With LAK on r2SCAN geometries, we obtain for an O atom (bonded to 2 In, 1 Ga and 1 Zn; 3.30 Å from the defect) at an O vacancy holding one H (charge +1; as H on metal; the missing O was bonded to 3 In; nearest metals In at 2.0 Å, In at 2.2 Å, In at 2.2 Å, Ga at 3.0 Å and Zn at 3.1 Å) in amorphous phase of In-Ga-Zn-O with 4:2:3 cation stoichiometry (remark: such values missed their lab check; a learned potential made the glass) an oxygen-17 quadrupolar coupling C_Q of -2.55 MHz.
Calculations on an O atom (bonded to 1 In and 3 Zn; 3.11 Å from the defect) at an O vacancy holding two H (charge +2; as one H on metal and a hydroxyl; the missing O was bonded to 1 Ga and 2 Zn; nearest metals Ga at 1.8 Å, Zn at 2.5 Å, Zn at 2.8 Å, In at 3.1 Å and Ga at 3.7 Å) in amorphous InGaZnO4 of low density (4.75 g/cm³) with LAK on r2SCAN geometries (remark: such values missed their lab check; a learned potential made the glass) yield an oxygen-17 quadrupolar coupling C_Q of -2.15 MHz.
With DFT (r2SCAN), we obtain for an O atom (bonded to 2 In and 1 Ga; 3.28 Å from the defect) at an O vacancy (charge 0; the missing O was bonded to 3 In; nearest metals In at 1.8 Å, In at 1.8 Å, In at 3.0 Å, In at 3.2 Å and In at 3.5 Å) in amorphous phase of In-Ga-Zn-O with 10:1:1 cation stoichiometry (remark: such values missed their lab check; a learned potential made the glass) an oxygen-17 quadrupolar coupling C_Q of 4.82 MHz and a η (EFG) of 0.60.
With LAK on r2SCAN geometries, we obtain for an O atom (bonded to 3 In and 1 Ga; 2.41 Å from the defect) at interstitial H (charge -1; as H on metal; nearest metals In at 1.8 Å, In at 2.2 Å, Ga at 2.3 Å, In at 2.6 Å and Ga at 3.5 Å) in amorphous In-Ga oxide (In:Ga = 2:1) (remark: such values missed their lab check; a learned potential made the glass; usually not the lowest form at this charge) an oxygen-17 quadrupolar coupling C_Q of 1.40 MHz.
Calculations on an O atom (bonded to 2 In and 2 Zn; 3.28 Å from the defect) at an O vacancy holding one H (charge -1; as H on metal; the missing O was bonded to 1 In and 3 Zn; nearest metals In at 1.4 Å, Zn at 1.8 Å, Zn at 2.1 Å, Zn at 2.7 Å and Zn at 3.3 Å) in amorphous indium-zinc oxide (1:3 In:Zn) with LAK on r2SCAN geometries (remark: such values missed their lab check; a learned potential made the glass; it may ionize in a larger cell; metals trap two of the electrons, and in HSE06 such forms are almost never as stable as charge +1; the sign means little, as η is near 1) yield an oxygen-17 quadrupolar coupling C_Q of 2.31 MHz.
Calculations on an O atom (bonded to 2 In and 1 Ga at 1.83 to 2.14 Å) in amorphous In-Ga-Zn oxide (In:Ga:Zn = 4:1:1) (defect-free, quenched sample 2) with LAK on r2SCAN geometries (remark: such values missed their lab check; a learned potential made the glass) yield an oxygen-17 quadrupolar coupling C_Q of 4.35 MHz.
Calculations on an O atom (bonded to 3 Ga at 1.87 to 1.93 Å) in amorphous phase of In-Ga-Zn-O with 2:2:1 cation stoichiometry (undefected host, quenched structure no. 8) with r2SCAN with semicore states (remark: such values missed their lab check; a learned potential made the glass) yield an oxygen-17 quadrupolar coupling C_Q of 5.98 MHz.
Calculations on an O atom (bonded to 4 Zn; 3.95 Å from the defect) at an O vacancy (charge +2; the missing O was bonded to 1 In and 3 Zn; nearest metals In at 2.0 Å, Zn at 2.4 Å, Zn at 2.4 Å, Zn at 2.5 Å and Zn at 3.1 Å) in amorphous phase of In-Ga-Zn-O with 1:1:4 cation stoichiometry with DFT (r2SCAN) (remark: such values missed their lab check; a learned potential made the glass) yield an oxygen-17 quadrupolar coupling C_Q of -2.02 MHz and a η (EFG) of 0.73.
Calculations on an O atom (bonded to 4 In at 2.15 to 2.31 Å) in amorphous indium-gallium oxide (3:1 In:Ga) (undefected host, quenched structure no. 3) with DFT (r2SCAN) (remark: such values missed their lab check; a learned potential made the glass) yield an oxygen-17 quadrupolar coupling C_Q of 2.26 MHz and a η (EFG) of 0.72.
Calculations on an O atom (bonded to 1 In and 2 Ga; 2.23 Å from the defect) at an O vacancy holding two H (charge +2; as one H on metal and a hydroxyl; the missing O was bonded to 4 In; nearest metals In at 2.0 Å, In at 2.2 Å, In at 2.3 Å, In at 2.5 Å and Ga at 3.5 Å) in amorphous phase of In-Ga-Zn-O with 3:1:2 cation stoichiometry with DFT (r2SCAN) (remark: such values missed their lab check; a learned potential made the glass; includes a lasting rearrangement of the glass) yield an oxygen-17 quadrupolar coupling C_Q of 3.76 MHz and a η (EFG) of 0.26.
With HSE06 on r2SCAN geometries, we obtain for an O atom (bonded to 1 In and 2 Ga at 1.84 to 2.18 Å) in amorphous indium-gallium oxide (1:1 In:Ga) (undefected host, quenched structure no. 3) (remark: such values missed their lab check; a learned potential made the glass) an oxygen-17 quadrupolar coupling C_Q of 5.91 MHz.
With DFT (r2SCAN), we obtain for an O atom (bonded to 3 Ga; 2.70 Å from the defect) at interstitial H (charge +1; as a hydroxyl; nearest metals Ga at 2.5 Å, Zn at 2.7 Å, In at 2.8 Å, Ga at 3.4 Å and Ga at 3.4 Å) in amorphous In-Ga-Zn oxide (In:Ga:Zn = 1:3:2) (remark: such values missed their lab check; a learned potential made the glass) an oxygen-17 quadrupolar coupling C_Q of 6.15 MHz and a η (EFG) of 0.26.
Calculations on an O atom (bonded to 1 In, 2 Ga and 1 Zn; 3.17 Å from the defect) at an O vacancy holding one H (charge +1; as H on metal; the missing O was bonded to 2 In and 2 Ga; nearest metals In at 2.0 Å, Ga at 2.3 Å, In at 2.3 Å, Ga at 2.4 Å and In at 2.9 Å) in amorphous phase of In-Ga-Zn-O with 3:2:1 cation stoichiometry with DFT (r2SCAN) (remark: such values missed their lab check; a learned potential made the glass) yield an oxygen-17 quadrupolar coupling C_Q of 3.45 MHz and a η (EFG) of 0.31.
With r2SCAN with semicore states, we obtain for an O atom (bonded to 2 In and 1 Ga at 1.84 to 2.13 Å) in amorphous phase of In-Ga-Zn-O with 1:2:1 cation stoichiometry (undefected host, quenched structure no. 3) (remark: such values missed their lab check; a learned potential made the glass; the sign means little, as η is near 1) an oxygen-17 quadrupolar coupling C_Q of 4.78 MHz.
Calculations on an O atom (bonded to 2 Ga and 2 Zn; 3.30 Å from the defect) at an O vacancy (charge 0; the missing O was bonded to 1 Ga and 2 Zn; nearest metals Zn at 1.6 Å, Ga at 1.6 Å, Zn at 2.2 Å, Zn at 2.6 Å and Ga at 3.3 Å) in amorphous phase of In-Ga-Zn-O with 1:3:6 cation stoichiometry with HSE06 on r2SCAN geometries (remark: such values missed their lab check; a learned potential made the glass; the sign means little, as η is near 1) yield an oxygen-17 quadrupolar coupling C_Q of -3.05 MHz.
With DFT (r2SCAN), we obtain for an O atom (bonded to 1 In and 3 Zn; 3.95 Å from the defect) at interstitial H (charge -1; as a hydroxyl; nearest metals Zn at 2.4 Å, Zn at 2.5 Å, Zn at 2.5 Å, Ga at 2.7 Å and In at 2.8 Å) in amorphous phase of In-Ga-Zn-O with 5:1:6 cation stoichiometry (remark: such values missed their lab check; a learned potential made the glass; it may ionize in a larger cell; metals trap two of the electrons, and in HSE06 such forms are almost never as stable as charge +1; includes a lasting rearrangement of the glass; the sign means little, as η is near 1) an oxygen-17 quadrupolar coupling C_Q of -3.03 MHz and a η (EFG) of 0.93.